Computed values

[r2SCAN meta-GGA] (010)-oriented orthorhombic Sr4Ru3O12 surface (Pmn2_1): work function = 4.28 eV
[r2SCAN meta-GGA] Sc3CuGa2 (P-3m1), (10-10) surface: work function = 3.54 eV
[r²SCAN+rVV10] CuAsTe (Pnma), (011) surface: work function = 5.03 eV
[r2SCAN meta-GGA] Sc2InC (P63/mmc), (10-10) surface: work function = 3.38 eV